When the reaction Rh(C2H4)2(acac)* → Rh(CH3C(O)CHC(CH2)O)(C2H4)2* + H* on Rh(111) precovered with 1.3 acac per nm² (1.57 nm² cell, acac: acetylacetonate) is calculated with rev-vdW-DF2 (remark: this method missed its lab check on clean surfaces' barriers), the activation barrier from the adsorbed reactant is 0.55 eV and the energy of the transition state less that on the clean surface, both relative to the gas is 0.26 eV.
When RuCl4* → RuCl3* + Cl* on Ru(0001) precovered with 5.9 Cl/nm² (lateral cell area: 1.02 nm²) is calculated with r2SCAN+rVV10//rev-vdW-DF2 (remark: the same calculation in rev-vdW-DF2 missed its lab check on clean surfaces' barriers; an adsorbed state may be short-lived; the barrier may be too high, as the path starts above the reactants' lowest state; only an estimate, as no saddle converged; may be bound too weakly, as this method favours another spin), the activation barrier from the adsorbed reactant is 0.55 eV.
We ran RPBE//rev-vdW-DF2 on NH$_{3}$* → NH$_{2}$* + H* on Ir(111) with 2.5 nm⁻² of preadsorbed N,N'-dimethylacetamidinate (1.61 nm² cell, Me-amd: N,N'-dimethylacetamidinate) and found that its activation barrier from the adsorbed reactant is 1.11 eV and its reverse activation barrier from the separately adsorbed products is 0.91 eV.